At the a learned potential, on slabs that it relaxed and DFT didn't level, Mg2Hf3 [P-3m1] (face: (0 0 1)) shows a mean surface energy of the equilibrium shape, from slabs that a learned potential relaxed and DFT didn't of 1.30 J/m², a share of the equilibrium shape on its main form of face, from slabs that a learned potential relaxed and DFT didn't of 34 %, a flatness of the equilibrium shape, from slabs that a learned potential relaxed and DFT didn't of 1.49, an elongation of the equilibrium shape, from slabs that a learned potential relaxed and DFT didn't of 1, a sphericity of the equilibrium shape, from slabs that a learned potential relaxed and DFT didn't of 0.91 and a share of the equilibrium shape on {001}, from slabs that a learned potential relaxed and DFT didn't of 34 %.
At the r2SCAN+rVV10 level, Th2PtSn2Ge [Imm2] (no spin) shows a volume of 25.0 Å³ per atom.
According to r²SCAN, KNaSiO$_{3}$ [P2$_{1}$, monoclinic] has an energy of formation of -2.53 eV per atom.
At the r2SCAN, with faces that a learned potential relaxed and DFT didn't level, monoclinic cupric fluoride shows a formation energy of a 5 nm particle, from slabs that a learned potential relaxed and DFT didn't of -1.780 eV per atom.
At the PBE barriers and bonds in kinetic Monte Carlo level, Pd deposited on −2%-strained Pd(100) at 505 K and 0.5 ML/s shows a log10 of the islands per cm² of 12.19 and a seed left bare at 1 ML of 5.10 %.
At the r²SCAN level, NiCuAl$_{3}$ [P3m1, trigonal] shows a volume of 14.0 Å³ per atom.
According to PBE, a (001)-oriented NbRh surface [Pmma, orthorhombic] has a work function of 4.51 eV.
According to VASP (PBEsol with hybrid band edges), aluminum-doped 4H-SiC with a doping concentration of 10^17 cm⁻³, grown at 2175 °C and anion share 1 has a log10 of the holes per cm³ of 15.16, a log10 of the compensating charge per cm³ of 14.93 and a supersaturation of -2.22 eV.
According to r²SCAN, AlRhF$_{6}$ [R$\bar{3}$, rhombohedral] has a density of 4.56 g/cm³, an energy above competing phases of 39 meV/atom and a cohesive energy of 4.59 eV/atom.
According to HSE06, with the vacuum from r2SCAN+rVV10, the (001) surface of LiBiO3 [C2/m] has an ionisation energy by HSE06 of 8.04 eV and an electron affinity by HSE06 at the most stable face of 5.52 eV.
At the r2SCAN+U level, sodium ferrate(V) (Na$_{3}$FeO$_{4}$) [Fmm2, orthorhombic] shows a net moment of 0.00 μB per atom.
At the r2SCAN+rVV10 level, Ra3SiO [Pnma] shows an energy of formation of -1.25 eV per atom.
According to band alignment in G0W0 (on r2SCAN's bands), the (0001) surface of CsAs4O6I [P6/mmm] has an ionisation energy by G0W0 at the most stable face of 7.43 eV and an electron affinity by G0W0 of 2.95 eV.
According to our DFT code (PBEsol), AlN: AlN with 1 B, 1 Sc and 1 H added, and 2 Al removed, in charge state −1, structure 922f94 has an energy from the start of -1.52 eV.
At the DFT code (PBEsol) level, Si: silicon with 1 C, 1 F and 1 H added, and 2 Si removed, structure a05527 shows an energy from the start of -0.18 eV.
At the r²SCAN level, a (100)-oriented LaOsGe$_{2}$ surface [P2$_{1}$/m, monoclinic] shows an adsorption energy of whole CH4 in r2SCAN of -0.19 eV.
At the r2SCAN+rVV10, against HSE06's band edges level, the H interstitial (H$_\text{i}$) in SrCu$_{2}$GeSe$_{4}$ [Ama2, orthorhombic] shows a defect's donor level, below the conduction-band bottom of 0.89 eV, a defect's acceptor level, above the valence-band top of 0.81 eV and a defect's deepest level, from the nearer band edge of 0.81 eV.
According to our DFT code (PBEsol), ZrO2: monoclinic ZrO2 with 2 O, 1 Si and 1 H added, and 1 Zr removed, in charge state −1, structure 802f3d has an energy from the start of -0.90 eV.
According to r2SCAN+D4, Mo$_{2}$O$_{5}$Cl$_{2}$ [C2, monoclinic] has a volume of 17.2 Å³ per atom.
According to PBE, the (10-13) surface of BaY2Ga6 [P6/mmm] has a work function of 3.64 eV.
According to r²SCAN, EuRh$_{2}$As$_{2}$ [I4/mmm, tetragonal] has an energy of formation of -0.92 eV per atom.
At the r²SCAN level, sodium tetrathiovanadate (Na$_{3}$VS$_{4}$) [P$\bar{4}$2$_{1}$c, tetragonal] shows an energy of formation of -1.23 eV per atom.
According to r2SCAN+rVV10, RaBeSe$_{2}$ [C2/m, monoclinic] has an energy of formation of -1.54 eV per atom.
At the VASP (PBEsol with hybrid band edges) level, BP doped to 10^18.1 cm⁻³ with beryllium, grown at 1100 °C in 10^−1 bar of hydrogen with the anion chemical potential a fraction 0.58 of the way from the anion-poor to the anion-rich limit, and subsequently annealed at 700 °C shows a log10 of the holes per cm³ of 17.87, an acceptor level of 0.0792 eV, a log10 of the solubility per cm³ of 18.81 and a supersaturation of -0.362 eV.